First-principles data

r2SCAN+rVV10 gives C4H12Cl4Se2Te [P21/c] an electron density of states mass of 3.1 m_e, an effective density of conduction states at 300 K of 1.4e+20 per cm³, a distance to the next conduction band of 0.00 eV, a hole mass of 0.91 m_e, a hole density of states mass of 1.4 m_e and an effective density of valence states at 300 K of 4.1e+19 per cm³. r2SCAN+rVV10 gives tetragonal AuGaSe<sub>2</sub> [P4<sub>2</sub>/m, No. 84] an electron density of states mass of 0.72 m_e, an effective density of conduction states at 300 K of 1.5e+19 per cm³, a distance to the next conduction band of 0.76 eV, a hole mass of 0.70 m_e, a hole density of states mass of 1.2 m_e and an effective density of valence states at 300 K of 3.3e+19 per cm³. DFT (r2SCAN) predicts that IrPS [P213] has an electron density of states mass of 0.57 m_e, an effective density of conduction states at 300 K of 1.1e+19 per cm³, a distance to the next conduction band of 0.70 eV, a hole mass of 0.66 m_e, a hole density of states mass of 3.3 m_e and an effective density of valence states at 300 K of 1.5e+20 per cm³. DFT (r2SCAN) gives Cs2PtF6 [Fm-3m] an electron density of states mass of 6.6 m_e, an effective density of conduction states at 300 K of 4.2e+20 per cm³, a distance to the next conduction band of 0.14 eV, a hole mass of 48 m_e and a distance to the next valence band of 0.00 eV. DFT (r2SCAN) predicts that La5CuTi2O7S5 [Pnma] has an electron density of states mass of 9.2 m_e, an effective density of conduction states at 300 K of 7e+20 per cm³, a distance to the next conduction band of 0.00 eV, a hole mass of 3.3 m_e, a hole density of states mass of 3.0 m_e and an effective density of valence states at 300 K of 1.3e+20 per cm³. DFT (r2SCAN) predicts that orthorhombic Tl<sub>2</sub>AgF<sub>7</sub> [Cmmm, No. 65] has an electron density of states mass of 0.39 m_e, an effective density of conduction states at 300 K of 6e+18 per cm³, a distance to the next conduction band of 2.97 eV, a hole mass of 42 m_e, a hole density of states mass of 28 m_e and an effective density of valence states at 300 K of 3.7e+21 per cm³. DFT (r2SCAN) gives triclinic ZrTi<sub>2</sub>O<sub>6</sub> [P1, No. 1] an electron density of states mass of 8.5 m_e, an effective density of conduction states at 300 K of 6.2e+20 per cm³, a distance to the next conduction band of 0.05 eV, a hole mass of 3.4 m_e, a hole density of states mass of 3.1 m_e and an effective density of valence states at 300 K of 1.4e+20 per cm³. r2SCAN+rVV10 predicts that monoclinic C<sub>12</sub>H<sub>16</sub>CdN<sub>2</sub>O<sub>8</sub> [C2/m, No. 12] has an electron density of states mass of 2.5 m_e, an effective density of conduction states at 300 K of 9.8e+19 per cm³, a distance to the next conduction band of 0.24 eV, a hole mass of 6.8 m_e, a hole density of states mass of 11 m_e and an effective density of valence states at 300 K of 8.7e+20 per cm³. DFT (r2SCAN) predicts that YInO3 [R-3c] has an electron density of states mass of 0.45 m_e, an effective density of conduction states at 300 K of 7.5e+18 per cm³, a distance to the next conduction band of 1.03 eV, a hole mass of 1.7 m_e, a hole density of states mass of 5.9 m_e and an effective density of valence states at 300 K of 3.6e+20 per cm³. r2SCAN+rVV10 gives monoclinic C<sub>12</sub>H<sub>14</sub>CuN<sub>4</sub>O<sub>4</sub> [P2<sub>1</sub>, No. 4] an electron density of states mass of 15 m_e, an effective density of conduction states at 300 K of 1.5e+21 per cm³, a distance to the next conduction band of its spin of 0.00 eV, a distance to the conduction bottom of the other spin of 2.27 eV, a hole mass within layers of 42 m_e and a hole density of states mass of 9.5 m_e. r2SCAN+rVV10 gives triclinic C<sub>10</sub>H<sub>8</sub>ClNO [P-1, No. 2] an electron density of states mass of 9.1 m_e, an effective density of conduction states at 300 K of 6.8e+20 per cm³, a distance to the next conduction band of 0.00 eV, a hole mass of 8.4 m_e, a hole density of states mass of 10 m_e and an effective density of valence states at 300 K of 8.4e+20 per cm³. DFT (r2SCAN) gives monoclinic SrGdAgS<sub>3</sub> [C2/m, No. 12] an electron density of states mass of 0.53 m_e, an effective density of conduction states at 300 K of 9.8e+18 per cm³, a distance to the next conduction band of its spin of 0.66 eV, a hole mass of 0.69 m_e, a hole density of states mass of 1.4 m_e and an effective density of valence states at 300 K of 4.1e+19 per cm³. r2SCAN+U predicts that monoclinic V(PO<sub>4</sub>)F (vanadium fluorophosphate) [C2/c, No. 15] has an electron density of states mass of 2.5 m_e, an effective density of conduction states at 300 K of 9.9e+19 per cm³, a distance to the next conduction band of its spin of 0.09 eV, a distance to the conduction bottom of the other spin of 0.84 eV, a hole mass of 38 m_e and a hole density of states mass of 22 m_e. DFT (r2SCAN) predicts that triclinic TlAlSi<sub>3</sub>O<sub>8</sub> [P-1, No. 2] has an electron density of states mass of 1.7 m_e, an effective density of conduction states at 300 K of 5.7e+19 per cm³, a distance to the next conduction band of 0.66 eV, a hole mass of 6.0 m_e, a hole density of states mass of 7.2 m_e and an effective density of valence states at 300 K of 4.8e+20 per cm³. r2SCAN+rVV10 predicts that trigonal CsRb<sub>3</sub>W<sub>2</sub>S<sub>8</sub> [P-3m1, No. 164] has an electron density of states mass of 3.9 m_e, an effective density of conduction states at 300 K of 2e+20 per cm³, a distance to the next conduction band of 0.07 eV, a hole mass of 2.2 m_e, a hole density of states mass of 7.2 m_e and an effective density of valence states at 300 K of 4.9e+20 per cm³. DFT (r2SCAN) gives monoclinic NdEr<sub>3</sub>S<sub>6</sub> [P2<sub>1</sub>/m, No. 11] an electron density of states mass of 0.80 m_e, an effective density of conduction states at 300 K of 1.8e+19 per cm³, a distance to the next conduction band of 0.62 eV, a hole mass of 0.73 m_e, a hole density of states mass of 0.98 m_e and an effective density of valence states at 300 K of 2.4e+19 per cm³.